| Formula | Space group | Method | Net moment [μB/atom] |
|---|---|---|---|
| Cu3As2 | Ibam | r2SCAN+rVV10 | 0.0 |
| Tl$_2$Mg$_3$PdO$_8$ | R$\bar{3}$m | r2SCAN | 0.0 |